r²SCAN+rVV10 predicts that the reaction GaMe3 → GaMe2* + Me* (dissociative adsorption) on bare monoclinic HfO2(-111) (1.31 nm² cell) (remark: the saddle may be that of another motion; charges from the smooth valence density) has a transition-state Bader charge of the reacting hafnium atom of 2.60 e, a transition-state Bader charge of the reacting oxygen atom of -1.29 e, a transition-state Bader charge of the reacting gallium atom of 1.43 e and a transition-state Bader charge of the reacting carbon atom of -0.40 e.